formula	system	method	remark	mean differential reaction energy over the range from zero to this coverage [eV]
hydroxylated α-phase Al2O3(0001) with 15.3 bridging OH per nm², after adsorbing 0.7 HCl per nm²	reaction HCl(g) → HCl(surface, split or whole), cell area 1.37 nm²	RPBE//r2SCAN+rVV10	not checked against measurements	-0.53